Calculated properties

At the r²SCAN+rVV10 level, polar orthorhombic (Pca21) ZrO2 with Ga on 6.25% of the cation sites and compensating vacancies on 1.56% of the O sites ((111) film at +1% biaxial strain, one quasi-random Zr30Ga2O63 cell, uniform polarization reversal through the tetragonal structure) (remark: not checked against measurements; the reversed state isn't stable) shows a barrier to reach the tetragonal phase of 12.1 meV per formula unit.